Simulation summary

La3GeN [P4/mmm] by r²SCAN => net magnetic moment μ 0.34 Bohr magnetons per atom
Ca₂Ru₃CuGe₄ [#115] by r²SCAN => net magnetic moment μ 0.00 Bohr magnetons per atom
VFeB₃ [#63] by r²SCAN => net magnetic moment μ 0.00 Bohr magnetons per atom
Ta₃Ir [#223] by GGA-PBE => net magnetic moment μ 0.00 Bohr magnetons per atom
Li2BeP4O12 [C2221] by HSE06 => net magnetic moment μ 0.00 Bohr magnetons per atom
AlAsO₄ (aluminum arsenate) [#109] by GGA-PBE => net magnetic moment μ 0.00 Bohr magnetons per atom
TiTeI [C2/m] by r2SCAN+rVV10 (remark: the magnetic order is undecided) => net magnetic moment μ 0.33 Bohr magnetons per atom
OsSi (osmium monosilicide) [#221] by GGA-PBE => net magnetic moment μ 0.00 Bohr magnetons per atom
Ag₃BO₃ (silver orthoborate) [#155] by r2SCAN+rVV10 => net magnetic moment μ 0.00 Bohr magnetons per atom
Sr3PtN2 [Pnma] by r²SCAN => net magnetic moment μ 0.00 Bohr magnetons per atom
NaCuTe [P4/nmm] by r2SCAN+rVV10 => net magnetic moment μ 0.00 Bohr magnetons per atom
CdFeF₄ [#80] by r2SCAN+U => net magnetic moment μ 0.00 Bohr magnetons per atom
Li₃AuS₂ [#72] by HSEsol => net magnetic moment μ 0.00 Bohr magnetons per atom
Nb₄SiTe₄ [#124] by r2SCAN+rVV10 => net magnetic moment μ 0.00 Bohr magnetons per atom
Ba₂Be₂HfO₆ [#166] by HSE06 => net magnetic moment μ 0.00 Bohr magnetons per atom
Mn₄SnSe₂ [#139] by r²SCAN => net magnetic moment μ 0.00 Bohr magnetons per atom
CdCr₅S₈ [#119] by r²SCAN => net magnetic moment μ 1.14 Bohr magnetons per atom
PaNbN2 [Pnma] by r²SCAN => net magnetic moment μ 0.00 Bohr magnetons per atom
K₅Na₃Pt₄As₈ [#38] by r2SCAN+rVV10 => net magnetic moment μ 0.00 Bohr magnetons per atom
Lu3AlO6 [R3] by r²SCAN => net magnetic moment μ 0.00 Bohr magnetons per atom
Ba₃Al₅ [#194] by r²SCAN => net magnetic moment μ 0.00 Bohr magnetons per atom
ThTi₂N₄ [#122] by r²SCAN => net magnetic moment μ 0.00 Bohr magnetons per atom
Th2Zn17-type Gd₂Fe₁₇ by GGA-PBE => net magnetic moment μ 1.28 Bohr magnetons per atom [experiment: saturation moment per atom 1.21 μB (Th2Zn17 type, 4.2 K)]
NpRh₂Al [#139] by r²SCAN => net magnetic moment μ 0.00 Bohr magnetons per atom